Task: estimate the GAM result for Sr2NiPt5Ga8 (space group I4/mmm) (close pair) (remark: doubtful: it includes the strain energy of another functional's geometry).
Answer: pair association energy (negative favors association) 0.131 eV

Task: estimate the HLE17 result for Sr2Ca6IrPd (space group Fm-3m).
Answer: density of states within about 0.4 eV of the Fermi energy 0.776 states/eV per atom